Computed values

Task: estimate the PBEsol+DMFT result for a (100) film of TiAu (about 14 Å thick, with Ag for the outermost Au).
Answer: largest persistent d-electron local moment in the paramagnet 0.774 Bohr magnetons, max. d-shell μ_inst 1.824 Bohr magnetons and quasiparticle mass renormalisation 1.573

Q: What does PBEsol+DMFT give for the Ge_Co defect in Mn₂CoGa (F4̄3m) (1-in-8 replacement)?
A: The largest persistent d-electron local moment in the paramagnet is 3.362 Bohr magnetons and the max. d-shell μ_inst is 3.565 Bohr magnetons.

Task: estimate the PBEsol+DMFT result for HfVMn₄ (F4̄3m).
Answer: largest persistent d-electron local moment in the paramagnet 0.988 Bohr magnetons and max. d-shell μ_inst 2.287 Bohr magnetons

Task: estimate the PBEsol+DMFT result for RhBr₃ (C2/m).
Answer: largest persistent d-electron local moment in the paramagnet 0.000 Bohr magnetons and max. d-shell μ_inst 1.131 Bohr magnetons